Formula & Space group & Case & Functional & Remark & Result \\
\hline
NbRh & Pmma & (010) top surface, current along [001], single crystal with fully diffuse surfaces & PBEsol + a Boltzmann size-effect model & not checked against measurements; its bulk resistivity comes from a calculation that missed its lab check; the lattice has imaginary phonons at 295 K in one or more functionals & film resistivity ρ at t = 5 nm, T = 295 K 30.5 μΩ cm; film resistivity ρ at t = 10 nm, T = 295 K 27.9 μΩ cm; film resistivity ρ at t = 20 nm, T = 295 K 26.7 μΩ cm \\
amorphous Ga-Zn oxide (Ga:Zn = 5:1) & - & 102 O atoms, defect-free, quenched sample 2 & r2SCAN & such values missed their lab check; a learned potential made the glass & average magnitude of the ¹⁷O quadrupole coupling constant C_Q over all O atoms 4.90 MHz; mean abs(C_Q) of ¹⁷O (3 sites, O–metal CN = 2) 5.14 MHz; mean abs(C_Q) of ¹⁷O (89 sites, O–metal CN = 3) 5.11 MHz; mean abs(C_Q) of ¹⁷O (10 sites, O–metal CN = 4) 2.95 MHz \\